Crystal	Symmetry	System	Method	Remark	Substitution energy [eV]
Ru3Al2B2	Cmmm, orthorhombic	point defect Si_{Al}, 1 out of 10	HSE	doubtful: the cell isn't fully relaxed	0.53